| Crystal | Symmetry | Theory | Result | lab value |
|---|---|---|---|---|
| NaMg4Ag3Sb4 | P-43m | r²SCAN+rVV10 | theoretical bandgap energy 0.09 eV | - |
| Ba2YSb3Te8 | P21/m | r²SCAN+rVV10 | wavenumber of the lowest optical phonon at the Γ point 21 cm-1; maximum zone-center phonon frequency with LO-TO splitting 180 cm-1; mean wavenumber of the polar vibrational modes 61 cm-1 | - |
| Pb2ThZrO6 | Pmma | HSE06 | heat of formation -2.61 eV/atom | - |
| FeAl2O4 | I41/amd | HSE06, on the structure from r²SCAN+U, of the electrons alone, at long wavelengths | birefringence 0.045; refractive index 1.828 | FeAl2O4 (hercynite, Fd-3m): refractive index = 1.835 (at 589 nm) |